When N$_4$Na$_3$O$_{12}$Tl (space group #155) is calculated with r2SCAN + SOC, the valence spin splitting is 0.00 meV, the conduction spin splitting is 64 meV and the conduction spin splitting coefficient α is 0.18 eV Å.
When Cs3Rb2I5 (space group C2/m) is calculated with r2SCAN + SOC, the valence spin splitting is 0.00 meV, the valence spin splitting coefficient α is 0.00 eV Å, the conduction spin splitting is 0.00 meV and the conduction spin splitting coefficient α is 0.00 eV Å.
We ran r2SCAN + SOC on Cr$_2$O$_8$RbSc (space group #62) and found that its valence spin splitting is 0.00 meV, its valence spin splitting coefficient α is 0.00 eV Å, its conduction spin splitting is 0.00 meV and its conduction spin splitting coefficient α is 0.00 eV Å.
We ran r2SCAN + SOC on C$_{18}$H$_8$O$_2$S$_2$ (space group #14) and found that its valence spin splitting is 0.00 meV, its valence spin splitting coefficient α is 0.00 eV Å, its conduction spin splitting is 0.00 meV and its conduction spin splitting coefficient α is 0.00 eV Å.